With LDA, we obtain for AlBP2 (#160) (-2% uniaxial deformation along [11-20]) a strain energy of 3.854 meV/atom and a uniaxial normal stress (compression negative) of -4.001 GPa.
With SevenNet-l3i5+D3(BJ) (machine-learned potential), we obtain for HfSiC2 (#156) (-1.6% isotropic strain within the (0001) plane) a strain energy of 3.871 meV/atom and a mean in-plane stress (negative in compression) of -3.129 GPa.
With ADP (force field), we obtain for Cu (Fm-3m) (-1.5% biaxial strain in the (001) plane) a strain energy of 2.100 meV/atom and a mean in-plane stress (negative in compression) of -1.979 GPa.
Calculations on Ca3NSb (#221) (-1% isotropic strain within the (111) plane) with PBEsol yield a strain energy of 2.227 meV/atom and a mean in-plane stress (negative in compression) of -1.540 GPa.
With PBE+D3, we obtain for AlSb (F-43m) (+3% uniaxial strain along [110]) a strain energy of 6.182 meV/atom and a uniaxial normal stress (compression negative) of 2.213 GPa.
Calculations on perovskite TaKO3 ((001) plane strained biaxially by +2%, remaining dimensions unchanged) with PBE yield a strain energy of 14.82 meV/atom and a mean in-plane stress (negative in compression) of 8.763 GPa.
With PET-OMat-S (machine-learned potential), we obtain for AgZr2 (#139) ((001) plane strained biaxially by +1.5%, remaining dimensions unchanged) a strain energy of 5.658 meV/atom and a mean in-plane stress (negative in compression) of 2.752 GPa.
Calculations on rock salt CaSe (#225) (-2% isotropic strain within the (001) plane) with PET-MAD-S 1.6 (machine-learned potential) yield a strain energy of 8.818 meV/atom and a mean in-plane stress (negative in compression) of -2.830 GPa.
With PBEsol, we obtain for ceria (CeO2) (-2% uniaxial deformation along [111]) a strain energy of 2.894 meV/atom and a uniaxial normal stress (compression negative) of -3.417 GPa.
With MS2, we obtain for wurtzite CdS (#186) (+1.5% isotropic strain within the (0001) plane) a strain energy of 3.022 meV/atom and a mean in-plane stress (negative in compression) of 1.289 GPa.
Calculations on c-BP (+2% uniaxial deformation along [111]) with GFN1-xTB (tight binding) yield a strain energy of 5.215 meV/atom and a uniaxial normal stress (compression negative) of 6.908 GPa.
With PET-MAD-S 1.6+D3(BJ) (machine-learned potential), we obtain for brucite (MgH2O2) (+3.6% shear deformation between [11-20] and [1-100]) a strain energy of 1.971 meV/atom and a shear component of the stress tensor of 2.296 GPa.
Calculations on Li3As (#194) (+3% uniaxial deformation along [0001]) with PET-OMat-S (machine-learned potential) yield a strain energy of 3.913 meV/atom and a uniaxial normal stress (compression negative) of 2.427 GPa.
Calculations on SiGe (#187) ((0001) plane strained biaxially by +3.6%, remaining dimensions unchanged) with PBEsol yield a strain energy of 32.56 meV/atom and a mean in-plane stress (negative in compression) of 6.297 GPa.
Calculations on cubic GaSb (-2.4% isotropic strain within the (001) plane) with PBE yield a strain energy of 8.729 meV/atom and a mean in-plane stress (negative in compression) of -2.027 GPa.
With PBE+D3(BJ), we obtain for c-BN ((001) plane strained biaxially by +1%, remaining dimensions unchanged) a strain energy of 3.280 meV/atom and a mean in-plane stress (negative in compression) of 9.332 GPa.
Calculations on β1-Ni3Si (-0.8% uniaxial deformation along [110]) with PET-OMat-S (machine-learned potential) yield a strain energy of 0.648 meV/atom and a uniaxial normal stress (compression negative) of -2.468 GPa.
Calculations on ZnGeN2 (#166) (+0.5% isotropic strain within the (0001) plane) with MACE-MPA-0 (machine-learned potential) yield a strain energy of 0.703 meV/atom and a mean in-plane stress (negative in compression) of 2.222 GPa.
With LDA, we obtain for GaInN2 (#160) (+3.6% uniaxial deformation along [0001]) a strain energy of 15.13 meV/atom and a uniaxial normal stress (compression negative) of 10.23 GPa.
Calculations on AuLaGe (#186) (+1.5% isotropic strain within the (0001) plane) with LDA yield a strain energy of 4.699 meV/atom and a mean in-plane stress (negative in compression) of 2.341 GPa.
With r²SCAN, we obtain for GaBPSb (#156) (+3% isotropic strain within the (0001) plane) a strain energy of 23.92 meV/atom and a mean in-plane stress (negative in compression) of 6.307 GPa.
With MACE-MPA-0 (machine-learned potential), we obtain for GaScN2 (#156) (-2% isotropic strain within the (0001) plane) a strain energy of 6.492 meV/atom and a mean in-plane stress (negative in compression) of -4.219 GPa.
With SCC-DFTB (tight binding), we obtain for fcc Ag (-0.75% isotropic strain within the (001) plane) (remark: doubtful: the k-mesh, or the interpolation on it, may be too coarse) a strain energy of -0.350 meV/atom and a mean in-plane stress (negative in compression) of 0.074 GPa.
With GFN1-xTB (tight binding), we obtain for SiC (#187) (-0.5% isotropic strain within the (0001) plane) (remark: doubtful: it relaxed to a cell whose proportions differ from the given one's by over 8%) a strain energy of 1.572 meV/atom and a mean in-plane stress (negative in compression) of -3.191 GPa.
Calculations on sphalerite ZnSe ((001) plane strained biaxially by -2.4%, remaining dimensions unchanged) with rSCAN yield a strain energy of 13.87 meV/atom and a mean in-plane stress (negative in compression) of -3.933 GPa.
With vdW-DF-cx, we obtain for rock salt BaS (#225) (-2.4% isotropic strain within the (110) plane) a strain energy of 10.66 meV/atom and a mean in-plane stress (negative in compression) of -2.276 GPa.
With optB86b-vdW, we obtain for Ge2Si (#141) (+3% isotropic strain within the (001) plane) a strain energy of 15.53 meV/atom and a mean in-plane stress (negative in compression) of 3.517 GPa.
Calculations on Zn2SSe (P3m1) (+0.8% biaxial strain in the (0001) plane) with SevenNet-0 (machine-learned potential) yield a strain energy of 1.031 meV/atom and a mean in-plane stress (negative in compression) of 0.932 GPa.
With rev-vdW-DF2, we obtain for Ge5Si (P3m1) (+1.5% biaxial strain in the (11-20) plane) a strain energy of 4.513 meV/atom and a mean in-plane stress (negative in compression) of 2.043 GPa.
Calculations on zinc blende InP (-0.75% uniaxial deformation along [001]) with PET-MAD-S 1.6 (machine-learned potential) yield a strain energy of 0.188 meV/atom and a uniaxial normal stress (compression negative) of -0.343 GPa.
Calculations on AlBPSb (P3m1) (+1.6% uniaxial strain along [0001]) with MACE-MPA-0 (machine-learned potential) yield a strain energy of 2.345 meV/atom and a uniaxial normal stress (compression negative) of 2.335 GPa.
Calculations on rock salt TiC (#225) ((110) plane strained biaxially by +1.6%, remaining dimensions unchanged) with PET-OMAD-S (machine-learned potential) yield a strain energy of 9.430 meV/atom and a mean in-plane stress (negative in compression) of 9.053 GPa.